Crystal & Space group & Case & Functional & Remark & Result \\
\hline
CaRh2Ge2 & I4/mmm & (100) surface, 6.2 Å film & r2SCAN & - & mean nearest-neighbour distance 2.550 Å; z_max − z_min of the slab's atomic positions 4.339 Å; smallest interatomic separation 2.381 Å \\
Rb2WBr6 & Fm-3m & (111) surface, 6.0 Å film & r2SCAN & - & mean nearest-neighbour distance 2.757 Å; z_max − z_min of the slab's atomic positions 2.937 Å; smallest interatomic separation 2.535 Å \\
Ca5Ag4Zn & P4/mmm & (101) surface, 10.7 Å film & r2SCAN & - & mean nearest-neighbour distance 3.116 Å; z_max − z_min of the slab's atomic positions 10.21 Å; smallest interatomic separation 3.013 Å \\
(1 1 0) HgAg2GeSe2Te2 surface & Fmm2, no. 42 & film thickness 12.3 Å & r2SCAN & - & mean nearest-neighbour distance 2.518 Å; smallest interatomic separation 2.311 Å \\
(0 1 0) NbW2TiO8 surface & Cmm2, no. 35 & film thickness 3.4 Å & r2SCAN & - & mean nearest-neighbour distance 1.924 Å; z_max − z_min of the slab's atomic positions 2.542 Å; smallest interatomic separation 1.885 Å \\
In2Ir & - & (110)-oriented film, around 9 angstroms thick, outermost indium swapped out for magnesium & PBEsol & - & mean nearest-neighbour distance 2.646 Å; thickness between the outermost atoms 6.424 Å; substituent–host nearest-neighbor distance in the film 2.660 Å \\
(11-20) AuPd2V surface & R3m, no. 160 & film thickness 5.5 Å & r2SCAN & doubtful & mean nearest-neighbour distance 2.577 Å; z_max − z_min of the slab's atomic positions 4.124 Å; smallest interatomic separation 2.489 Å \\
(1 1 0) HfScN2 surface & P4/mmm, no. 123 & film thickness 6.7 Å & r2SCAN & - & mean nearest-neighbour distance 2.207 Å; z_max − z_min of the slab's atomic positions 4.537 Å; smallest interatomic separation 2.127 Å \\